DFT-r2SCAN run on 2H-WSe2, pair made of a Cl atom occupying a Se lattice site and a Se vacancy, 2H polytype, at the measured lattice, charge +1 (remark: such values missed their lab check, which had only other elements) finished: mean initial-state W 4f binding energy shift of 3 atoms at 1.8 Å from the defect centre, relative to the pristine crystal = 0.72 eV, mean initial-state Se 3d binding energy shift of 12 atoms at 3.6 Å from the defect centre, relative to the pristine crystal = 0.48 eV